When Cu (#225) (sheared along [100] on (001), cell otherwise free to relax) is calculated with r2SCAN meta-GGA, the separation of the neighboring copper atoms pulled apart most when sheared to 0% strain is 2.527 Å, the separation of the neighboring copper atoms pulled apart most when sheared to 1.4% strain is 2.546 Å, the separation of the neighboring copper atoms pulled apart most when sheared to 3.5% strain is 2.578 Å, the separation of the neighboring copper atoms pulled apart most when sheared to 7% strain is 2.642 Å, the separation of the neighboring copper atoms pulled apart most when sheared to 8.8% strain is 2.680 Å and the separation of the neighboring copper atoms pulled apart most when sheared to 10.5% strain is 2.723 Å.